DFT results

According to r2SCAN+SOC, PdFeY2C (P4/mmm) has a MCA constant of -0.21 MJ/m³ and a magnetocrystalline anisotropy (MCA) of -0.12 meV per magnetic atom.
At the r2SCAN+SOC level, AlMnFe2 (Immm) shows a MCA constant of 0.18 MJ/m³ and a magnetocrystalline anisotropy (MCA) of 0.019 meV per magnetic atom.
At the r2SCAN+SOC level, PtCrV2N (P4/mmm) shows a MCA constant of -1.33 MJ/m³ and a magnetocrystalline anisotropy (MCA) of -0.17 meV per magnetic atom.
According to r2SCAN+SOC, CrV2Ge6 (C222) has a MCA constant of 0.017 MJ/m³ and a magnetocrystalline anisotropy (MCA) of 0.014 meV per magnetic atom.